Calculated properties

formula  symmetry  case  theory  result
infinite-layer SrCuO2  P4/mmm, No. 123  +2.25% uniaxial strain along [100], other dimensions held  WC  D(E) averaged from about 0.2 eV below to about 0.2 eV above E_F 0.184 states/eV per atom; average Fermi velocity 6.651 10⁵ m/s
Hf5Au  P4/mmm, No. 123  -  GGA-PBEsol  D(E) averaged from about 0.2 eV below to about 0.2 eV above E_F 1.021 states/eV per atom; Voigt–Reuss–Hill shear modulus 54.50 GPa; E_Hill 142.1 GPa; elastic tensor component C11 199.4 GPa; elastic tensor component C12 59.82 GPa; elastic tensor component C13 100.8 GPa
D022 TaPt3  I4/mmm  on the lattice of VPt3  SCAN+rVV10  D(E) averaged from about 0.2 eV below to about 0.2 eV above E_F 0.347 states/eV per atom; average Fermi velocity 6.107 10⁵ m/s
CaZr2Pt3  P4/mmm, No. 123  -  GGA-PBEsol  D(E) averaged from about 0.2 eV below to about 0.2 eV above E_F 0.731 states/eV per atom; Voigt–Reuss–Hill shear modulus 36.41 GPa; E_Hill 98.15 GPa; elastic tensor component C11 149.8 GPa; elastic tensor component C12 92.31 GPa; elastic tensor component C13 76.45 GPa